anatase TiO₂, Ca-for-Ti substitution by DFT (r2SCAN) => QTAIM charge of the Ca atom with the defect in the 0 charge state 1.58 e